First-principles data

Cs2RbTbCl6 (P21/c); HSE06 (remark: 4f levels left out); calculated band gap 6.8 eV